formula & case & method & remark & result \\
\hline
amorphous SiO₂ with a methylated surface, used as a model of SiOCH, having 2.8 Si-CH₃ and 1.4 OH per square nanometer & reaction AcOH → OAc* + H* (by O-H scission, opening one of the surface's Si-O bonds; AcOH = acetic acid), in-plane cell area 1.45 nm² & HSE06-D3(BJ)//r²SCAN+rVV10 & r2SCAN+rVV10 missed its lab check on barriers; one patch of a glass that a learned potential made; the slab may have a lower form & saddle-point energy relative to the isolated reactants 0.78 eV \\
a-Si₃N₄ with an areal density of 4.3 per nm² for NH₂ and 4.3 per nm² for NH & reaction [C4H11O3Si]* + Ru(tmm)(CO)3 → [C4H11O3Si]Ru(tmm)(CO)2* + CO (Ru(tmm)(CO)3 = tricarbonyl(trimethylenemethane)ruthenium) at a full inhibitor layer of butyltrihydroxysilane (bound by Si(nBu)(OH)3 + NH2* → SiC4H11O3* + NH3; 3.4 per nm²), less one molecule per cell,, in-plane cell area 1.16 nm² & r²SCAN+rVV10 & not checked against measurements; its edge-sharing tetrahedra may be unusually reactive; one patch of a glass that a learned potential made; the reference layer relaxed to a lower form; the slab has a lower form & saddle-point energy relative to the isolated reactants 1.15 eV; Ea from the adsorbed state 1.88 eV; reaction energy from the separated reactants to the adsorbed products 0.87 eV; ΔEr for non-interacting reactants going to non-interacting products 0.89 eV \\
OH-terminated amorphous HfO₂ (6.7 OH nm⁻²) & reaction O-[C3H7Cl2Si]* + Hf(NMe2)4 → O-Hf(NMe2)3* + [C3H7Cl2Si]NMe2* (Hf(NMe2)4 = tetrakis(dimethylamido)hafnium) at a full inhibitor layer of trichloro(propyl)silane (bound by Si(nPr)Cl3 + H* → SiC3H7Cl2* + HCl; 2.5 per nm²), in-plane cell area 1.19 nm² & optB88-vdW//r²SCAN+rVV10 & not checked against measurements; one patch of a glass that a learned potential made & saddle-point energy relative to the isolated reactants 1.48 eV; Ea from the adsorbed state 2.65 eV \\
clean Ru(0001) & reaction HfCl4 → HfCl3* + Cl* at a full inhibitor layer of butanoic acid (bound by nPrCOOH → C4H7O2* + ½ H2; 6.3 per nm²), less one molecule per cell,, in-plane cell area 1.57 nm² & optB88-vdW//r²SCAN+rVV10 & not checked against measurements; from a constrained structure, not a true saddle; the inhibitors move aside, over an unknown barrier; the top may be a constrained point on the way into the layer & saddle-point energy relative to the isolated reactants 0.37 eV; ΔE‡ shift of the TS level by the inhibitor (inhibited − uninhibited, best site on each) 2.61 eV \\